First-principles data

formula; symmetry; functional; remark; mixing enthalpy with respect to P63mc SrAuBi and P63mc SrAgBi [meV/atom]
Sr4AgAu3Bi4; Cm; hybrid DFT (HSE06); doubtful: it includes the strain energy of another functional's geometry; 2.297